r2SCAN run on Pr2Hf2O7 (Fd-3m) finished: mass per unit volume = 8.11 g/cc, E_hull (compound itself excluded from the hull) = -69 meV atom⁻¹